Computed values

Crystal	Symmetry	Method	Bulk modulus [GPa]	lab value
LaSi$_{2}$NbO$_{8}$	I$\bar{4}$m2, tetragonal	DFT (PBE)	168	-
rock-salt ZnTe	Fm-3m	PET-MAD-S 1.6 (machine-learned potential)	55	ZnTe (cubic ZnS type, F-43m): bulk modulus = 51 GPa (mean cation polyhedral modulus, equals crystal's by symmetry)
Ge3Sn2Si3	Cm	PET-MAD-S 1.6 (machine-learned potential)	60	-
RhCuAl$_{4}$	I422, tetragonal	PET-OMAD-S (machine-learned potential)	115	-